Compound & Symmetry & Functional & Conduction-band effective mass [m0] \\
\hline
LiBaBi & #194 & r2SCAN & 0.35 \\